r2SCAN predicts that S at a vacancy trap on the O sublattice of IrO<sub>2</sub> (iridium oxide) (space group P4<sub>2</sub>/mnm, no. 136) (S coordination: 3 Ir + 1 O) (remark: not checked against measurements) has a ZPE-uncorrected E<sub>bind</sub>(S_i–vacancy) with attraction taken as positive of 5.50 eV and a binding energy E<sub>b</sub> between the vacancy and the S interstitial (zero-point vibrations included, positive if binding is favourable) of 5.51 eV. r2SCAN predicts that the S–vacancy complex in Ru (ruthenium) (space group P6<sub>3</sub>/mmc, no. 194) (S adjacent to 9 Ru) (remark: not checked against measurements; the small cell strains the interstitial, raising its energy) has a ZPE-uncorrected E<sub>bind</sub>(S_i–vacancy) with attraction taken as positive of 4.90 eV and a binding energy E<sub>b</sub> between the vacancy and the S interstitial (zero-point vibrations included, positive if binding is favourable) of 4.96 eV.